Simulation summary

crystal, symmetry, system, functional, remark, emission FWHM at 0 K for hole capture in charge state -3 [eV]
ordered Hf0.5Zr0.5O2, No. 7, "Ta at the Hf position complexed with the H interstitial, μ_tot(q = -2) = 0 μB, μ_tot(q = -3) = 1 μB", HSE06, the host also self-traps holes; such values missed their lab check, 0.47